OFR2 run on PdBaO₃ (space group Pm-3m, cubic) finished: DOS near E_F (about ±0.2 eV) = 1.094 states/eV per atom, ΔE relative to P63mc = 148.3 meV/atom
DFT-PBEsol run on CrTi₂ (space group Cmcm, orthorhombic), -1% biaxial strain parallel to (001) finished: DOS near E_F (about ±0.2 eV) = 1.333 states/eV per atom, E_strain = 1.405 meV/atom, mean biaxial stress (tension positive) = -1.981 GPa
optB86b-vdW run on ordered In₀.₆Al₀.₄P₀.₈Sb₀.₂ (space group R3m, rhombohedral), +3% biaxial strain parallel to (0001) finished: DOS near E_F (about ±0.2 eV) = 0.031 states/eV per atom
DFT-PBEsol run on BaHfBi2 (space group R-3m), -1% biaxial strain in the (0001) plane finished: DOS near E_F (about ±0.2 eV) = 0.250 states/eV per atom, ⟨v_F⟩ = 6.137 10⁵ m/s, E_strain = 1.306 meV/atom, mean biaxial stress (tension positive) = -0.649 GPa
hybrid DFT (HSE06) run on CoNi2Ga3 (space group P4/mmm), at 4 GPa finished: DOS near E_F (about ±0.2 eV) = 0.237 states/eV per atom
SCAN run on ordered CuS₀.₅Te₀.₅ (space group P-4m2, tetragonal), (100) plane strained biaxially by +2.4%, remaining dimensions unchanged finished: DOS near E_F (about ±0.2 eV) = 0.639 states/eV per atom, ⟨v_F⟩ = 4.545 10⁵ m/s
DFT-PBEsol run on GaAg₃Ca (space group I4mm, tetragonal) finished: DOS near E_F (about ±0.2 eV) = 0.427 states/eV per atom
r2SCAN+SOC run on SnTi₃ (space group Cmcm, orthorhombic) finished: DOS near E_F (about ±0.2 eV) = 0.880 states/eV per atom
hybrid DFT (HSE06) run on Ba2RhPd (space group R3m), +2.25% uniaxial strain along [1-100] finished: DOS near E_F (about ±0.2 eV) = 0.498 states/eV per atom, ⟨v_F⟩ = 3.519 10⁵ m/s, E_strain = 2.515 meV/atom, uniaxial stress (+ tensile, − compressive) = 0.926 GPa
MS1 run on MoP (space group Pnma, orthorhombic) finished: DOS near E_F (about ±0.2 eV) = 0.433 states/eV per atom, E − E(WC-type) = 64.57 meV/atom
WC run on InAg₂BO₄ (space group I-4, tetragonal) finished: DOS near E_F (about ±0.2 eV) = 0.326 states/eV per atom
PBEsol+U+SOC run on GdPd2In (space group Fm-3m) finished: DOS near E_F (about ±0.2 eV) = 0.562 states/eV per atom, highest spin magnetic moment among all atomic sites = 6.882 μB, maximum on-site orbital magnetic moment (absolute value) = 0.002 μB
SG4 run on Ti (space group P6/mmm), -2.4% uniaxial strain along [1-100] (remark: doubtful: the average over energy may be far from the value at the Fermi level itself, and can even change the other way) finished: DOS near E_F (about ±0.2 eV) = 0.964 states/eV per atom
AM05 run on PdV (space group Pmma, orthorhombic), ε = +1.5% along [100], all other strain components zero finished: DOS near E_F (about ±0.2 eV) = 1.266 states/eV per atom, ⟨v_F⟩ = 2.686 10⁵ m/s, E_strain = 3.375 meV/atom, uniaxial stress (+ tensile, − compressive) = 5.387 GPa
DFT (LDA) run on Al₂Ga₃N₃P₂ (space group R3m, rhombohedral), at the lattice parameters of Ga₃Al₂N₃As₂ finished: DOS near E_F (about ±0.2 eV) = 0.081 states/eV per atom
WC run on LiAgRuH6 (space group P-6m2), on the lattice of LiInRuH6 finished: DOS near E_F (about ±0.2 eV) = 0.311 states/eV per atom
DFT-PBEsol run on CuO (space group F-43m), +2.4% uniaxial strain along [110], other dimensions held finished: DOS near E_F (about ±0.2 eV) = 1.194 states/eV per atom, ⟨v_F⟩ = 2.756 10⁵ m/s, E_strain = 3.925 meV/atom, uniaxial stress (+ tensile, − compressive) = 4.689 GPa
DFT-PBEsol run on CuAuBi3 (space group P21/m) (remark: doubtful) finished: DOS near E_F (about ±0.2 eV) = 0.454 states/eV per atom
r2SCAN-L run on Si₃C (space group C2/m, monoclinic), -1.5% biaxial strain parallel to (001) finished: DOS near E_F (about ±0.2 eV) = 0.247 states/eV per atom
BLYP run on CuPtBa (space group P-6m2, hexagonal), at the lattice parameters of BaPtZn finished: DOS near E_F (about ±0.2 eV) = 0.370 states/eV per atom, ⟨v_F⟩ = 6.478 10⁵ m/s
HISS+SOC run on InIr₂Mg (space group P4/mmm, tetragonal) finished: DOS near E_F (about ±0.2 eV) = 0.207 states/eV per atom, ⟨v_F⟩ = 10.30 10⁵ m/s
DFT (LDA) run on Nb₄C₃ (space group R3m, rhombohedral) finished: DOS near E_F (about ±0.2 eV) = 0.456 states/eV per atom
DFT-PBEsol run on PtCo₄ (space group Immm, orthorhombic), at the lattice parameters of Co₄Ni finished: DOS near E_F (about ±0.2 eV) = 1.021 states/eV per atom, near-E_F spin polarization = -51.75 %, highest spin magnetic moment among all atomic sites = 1.641 μB
DFT (LDA) run on Zn₅Sr (space group F-43m, cubic) (remark: doubtful) finished: DOS near E_F (about ±0.2 eV) = 0.433 states/eV per atom
v2-sregTM run on SnIr₂MnSc₂ (space group P-3m1, trigonal) finished: DOS near E_F (about ±0.2 eV) = 0.404 states/eV per atom, near-E_F spin polarization = 26.03 %, highest spin magnetic moment among all atomic sites = 3.696 μB
hybrid DFT (HSE06) run on MgRh2In (space group Fm-3m), on the lattice of MgNi2In finished: DOS near E_F (about ±0.2 eV) = 0.241 states/eV per atom, ⟨v_F⟩ = 9.361 10⁵ m/s
AM05 run on Rh5Ni (space group P4/mmm) finished: DOS near E_F (about ±0.2 eV) = 1.445 states/eV per atom
WC run on TiSrN₂ (space group R-3m, rhombohedral) finished: DOS near E_F (about ±0.2 eV) = 0.054 states/eV per atom
SCAN run on AlGaCuTa (space group Pmmm, orthorhombic) finished: DOS near E_F (about ±0.2 eV) = 0.232 states/eV per atom, ⟨v_F⟩ = 7.026 10⁵ m/s
hybrid DFT (HSE06) run on Cu₂Mg₂Ca (space group I4/mmm, tetragonal) finished: DOS near E_F (about ±0.2 eV) = 0.407 states/eV per atom, Hill-averaged shear modulus G_H = 15.28 GPa, Hill-averaged Young's modulus = 41.17 GPa, elastic modulus C11 = 52.04 GPa, elastic modulus C12 = 41.38 GPa, elastic modulus C13 = 37.60 GPa
hybrid DFT (HSE06) run on MgRh3B (space group Pm-3m) finished: DOS near E_F (about ±0.2 eV) = 0.483 states/eV per atom
hybrid DFT (HSE06) run on InV₂N (space group P6₃/mmc, hexagonal), at the lattice parameters of Ti₂InN finished: DOS near E_F (about ±0.2 eV) = 0.628 states/eV per atom